DFT results

## amorphous In-Ga-Zn oxide (In:Ga:Zn = 2:3:1), In atom (neighbours O at 2.11, 2.12, 2.14, 2.21, 2.31 and 2.40 Å; nearest metal Ga at 2.94 Å; 2.97 Å from the defect) at interstitial H (charge 0; as H on metal; nearest metals Zn at 1.9 Å, Zn at 1.9 Å, In at 2.8 Å, In at 3.0 Å and Ga at 3.2 Å)
LAK on r2SCAN geometries results
remark: a learned potential made the glass; this form is never the stable one in HSE06
net s spin on the atom (in its PAW sphere): -0.001 electrons
net p spin on the atom (in its PAW sphere): -0.002 electrons
net d spin on the atom (in its PAW sphere): 0.000 electrons

## bare Ru(0001), reaction Ru(chd)(CO)3 → Ru(chd)(CO)2* + CO* (Ru(chd)(CO)3 = tricarbonyl(1,3-cyclohexadiene)ruthenium) at a full inhibitor layer of butanal (bound by butanal → C4H7O* + ½ H2; 3.8 per nm²), 1.57 nm² cell
rev-vdW-DF2//r2SCAN+rVV10 results
remark: not checked against measurements; a product has no bond to the surface, and might desorb
reaction energy (from the separated reactants to the adsorbed products): -0.68 eV

## a-SiO2 with a surface OH coverage of 4.1 per nm², reaction O-H* + HfI4 → O-HfI3* + HI at a full inhibitor layer of bis(dimethylamino)dimethylsilane (bound by SiMe2(NMe2)2 + H* → SiC4H12N* + C2H7N; 2.1 per nm²), 1.45 nm² cell
r2SCAN+rVV10 results
remark: one patch of a glass that a learned potential made; the slab has a lower form
Bader charge of the reacting Hf atom at the transition state: 2.27 e
Bader charge of the reacting I atom at the transition state: -0.26 e

## SiHI3 adsorbed on Si-terminated NiSi2(111)
r2SCAN+rVV10//rev-vdW-DF2 results
remark: the same calculation in rev-vdW-DF2 missed its lab check on binding energies
harmonic free energy of adsorption at 10 Pa (200 °C): 0.66 eV
harmonic free energy of adsorption at 10 Pa (300 °C): 0.93 eV
harmonic free energy of adsorption at 10 Pa (400 °C): 1.20 eV

## 4H-carborundum (space group P63mc), iron atom occupying a silicon lattice site, 4H polytype, hexagonal (h) Si site, neutral
DFT (PBEsol) results
remark: from a small supercell, whose images affect the defect strongly
on-site force constant of Fe (softest direction): 21.8 eV/Å²
on-site force constant of Fe (intermediate direction): 21.8 eV/Å²
on-site force constant of Fe (stiffest direction): 22.2 eV/Å²

## Cl-adsorbed Ag(100) (θ = 18.1 Cl/nm², initially adsorbate-free surface), removal of one surface atom as AgCl(g), 1.33 nm² cell
RPBE//r2SCAN+rVV10 results
remark: not checked against measurements; a rebuilt layer, which a real surface needn't reach; an upper bound
removal energy (at the easiest site found, with any ligands taken from the surface): 1.15 eV

## am-InGaZnO4, O atom (neighbours Ga at 1.86 Å (which has 4 O), Ga at 1.88 Å (4 O), Zn at 1.98 Å (4 O); 2.56 Å from the defect) at interstitial H (charge -1; as H on metal; nearest metals Ga at 1.6 Å, Ga at 2.1 Å, Zn at 3.3 Å, In at 3.3 Å and Ga at 3.3 Å)
DFT (r2SCAN) results
remark: not checked against measurements; a learned potential made the glass; usually not the lowest form at this charge; without the cell's charged background, about 0.2 eV higher per unit of positive charge; with the core hole its sign may differ
initial-state O 1s binding-energy shift (relative to its element's mean in the defect-free film): -0.40 eV
initial-state O 1s binding-energy shift (relative to the same atom without the defect): -0.35 eV

## defect complex of an oxygen vacancy and an added hydrogen atom near the a-SiO2/a-InGaZnO4 heterointerface, 0.7 Å into the amorphous InGaZnO4 from interface 2
HISS results
remark: one site in one model; shallow levels aren't counted; the passivant doesn't stay bonded at the defect; includes a wider rearrangement of the stack; its depth differs with its charge
stable charge with the Fermi level at the VBM of amorphous InGaZnO4: 3 e
stable charge with the Fermi level at the CBM of amorphous InGaZnO4: 1 e

## unpassivated clean GaAs(110) surface, reaction P (adatom) + As (top layer) → P (top layer) + As (adatom) (an adatom's exchange into the top layer), 1.35 nm² cell
r2SCAN+rVV10 results
remark: not checked against measurements
reaction energy: -0.05 eV

## elemental silicon, yttrium interstitial, net spin 0 μB at charge +3 and 1 μB at charge +2
HISS results
remark: this method missed its lab check
transition level above valence band (+3/+2): 0.46 eV
transition level below conduction band (+3/+2): 0.96 eV

## amorphous Al2O3 with 7.2 OH per nm², reaction O-H* + HfCl4 → O-HfCl3* + HCl at a full inhibitor layer of acetylacetone (enol) (bound by Hacac + OH* → C5H7O2* + H2O; 3.6 per nm²), 1.11 nm² cell, gas at 10 Pa
transition-state theory on HSE06-D3(BJ)//r2SCAN+rVV10 results
remark: not checked against measurements; one patch of a glass that a learned potential made; the slab has a lower form; with estimated vibrations
log10 of the net rate per site in s⁻¹, ignoring competing reactions (150 °C): -15.4
log10 of the net rate per site in s⁻¹, ignoring competing reactions (250 °C): -9.9
log10 of the net rate per site in s⁻¹, ignoring competing reactions (350 °C): -6.5

## amorphous HfO2 with 6.7 F per nm², ligand transfer F* + SiHCl(CH3)2 → H* + SiFCl(CH3)2, which hands H to a top Hf atom (originally bonded to 5 F and 1 O), 1.19 nm² cell
RPBE//r2SCAN+rVV10 results
remark: not checked against measurements; one patch of a glass that a learned potential made; the surface is metastable, as it has a lower form
adsorption energy before reaction (negative if bound): 0.15 eV
reaction energy (from the separated reactants to the separated products): 0.80 eV
reaction energy (from the separated reactants to the adsorbed products, before desorption): 1.22 eV
desorption energy of the gaseous product: -0.42 eV